Calculated properties

CdHfO3 (No. 148); HSE06 hybrid DFT; calculated energy band gap 4.60 eV
Sr23Hf4SnO32 (Cmmm); DD-r²SCANH with spin-orbit coupling; calculated energy band gap 4.54 eV
hexagonal C40 TiSi2, no spin; r2SCAN meta-GGA; calculated energy band gap 0.00 eV; vs experiment: TiSi2 (face-centred orthorhombic, Fddd): band gap = 0 eV (a metal, no gap)
Ba12Sm4Co5Al3O30 (No. 1); HSE06 hybrid DFT (remark: 4f levels left out); calculated energy band gap 3.02 eV
NiIn8Ga7Sb16 (No. 42); HSE06 hybrid DFT; calculated energy band gap 0.00 eV
Li2C2 (No. 71); HSE06 hybrid DFT; calculated energy band gap 4.76 eV
Al2Te2Se (Cc); HSE06 hybrid DFT; calculated energy band gap 2.87 eV
Mg3Ir4Sn (Pmmm); r2SCAN meta-GGA; calculated energy band gap 0.00 eV
In(TeO3)F (No. 14); HSE06+D3; calculated energy band gap 4.86 eV
Cu2MgSiTeSe3 (No. 8); HSE06 hybrid DFT; calculated energy band gap 1.79 eV
Sr2Al2O5 (No. 46); HSE06 hybrid DFT; calculated energy band gap 4.57 eV
BaCaNdBiO6 (No. 2); HSE06 hybrid DFT (remark: 4f levels left out); calculated energy band gap 3.48 eV
NaCu15P16N32 (No. 82); r²SCANh; calculated energy band gap 3.04 eV
Ca(SCN)2 (No. 15); HSE06 hybrid DFT; calculated energy band gap 4.59 eV
TiCr2 (No. 227); DFT (PBEsol); calculated energy band gap 0.00 eV
Ba9Ca17SnO27 (No. 156), no spin; r²SCAN0; calculated energy band gap 2.77 eV
SrPrScO4 (No. 19); HSE06 hybrid DFT (remark: 4f levels left out); calculated energy band gap 5.65 eV
Cs2Cu2SnTe4 (Ibam); r²SCAN+rVV10; calculated energy band gap 0.62 eV
Cd2ZnO3 (No. 164); HSE06+D3; calculated energy band gap 1.36 eV
Na4GaTiSi2O8(PO4) (No. 9); r2SCAN meta-GGA; calculated energy band gap 3.16 eV
La36NbW5O72 (No. 2); HSE06 hybrid DFT; calculated energy band gap 0.00 eV
Ba16Zr3Ti12MoO48 (No. 8); HSE06 hybrid DFT; calculated energy band gap 1.58 eV
AgHg7Cd16Se16S8 (No. 1); r²SCAN+rVV10; calculated energy band gap 0.00 eV
chalcopyrite MgSnAs2; HSEsol; calculated energy band gap 1.28 eV